Computed values

Na2YScSe3S (Pm, no. 6) by DFT-r2SCAN => average ε∞ 5.647, orientationally averaged refractive index in the long-wavelength limit 2.376
RbK2Cu3Cl6 (C2/m) by DFT-r2SCAN => average ε∞ 2.212, orientationally averaged refractive index in the long-wavelength limit 1.487
Ba2Bi2O2Se3 (C2/m, no. 12) by r²SCAN+D3(BJ) => average ε∞ 7.920, orientationally averaged refractive index in the long-wavelength limit 2.814
Ga2Sc2AlN5 (R3m), at 3 GPa by r²SCAN+D3(BJ)-ATM => average ε∞ 7.836, orientationally averaged refractive index in the long-wavelength limit 2.799